## 2×1-reconstructed clean Si(001) surface at +1.5% biaxial in-plane strain, reaction Ga (second layer) + Si (top layer) → Ga (top layer) + Si (second layer) (direct exchange between the top two layers; the two bonded atoms swap places directly, with no adatom or vacancy to help), A = 2.44 nm² per surface cell
transition-state theory on RPBE//r2SCAN+rVV10 results
remark: not checked against measurements; a bare dimer is flat rather than buckled in some state; on this stretched face a flat dimer may be lower
log10 of the rate constant of crossing the barrier in s⁻¹ (400 °C): 5.0
log10 of the rate constant of crossing the barrier in s⁻¹ (600 °C): 7.0
log10 of the rate constant of crossing the barrier in s⁻¹ (800 °C): 8.2
log10 of the rate constant of crossing the barrier in s⁻¹ (1000 °C): 9.0